First-principles data

| Formula | Space group | System | Theory | Result |
|---|---|---|---|---|
| FeLa | R-3m | (11-20) face, film 7.9 angstroms in thickness | r²SCAN | N(E) within ~0.2 eV of EF 0.884 states/eV per atom; spin polarization near EF -18.66 %; maximum spin magnetic moment on a single atom 2.687 μ_B |
| CuZr2Hf | P4/mmm | vanadium atom occupying a Hf lattice site, on 1 of 8 sublattice sites | r²SCAN | N(E) within ~0.4 eV of EF 0.879 states/eV per atom |
| CaSrNF | R3m | (11-20) face, film 9.0 angstroms in thickness | HSE06 | calculated minimum vertical band gap 1.439 eV |
| RhCu4Ag4 | I4/mmm | - | r²SCAN | volume 14.3 Å3/atom |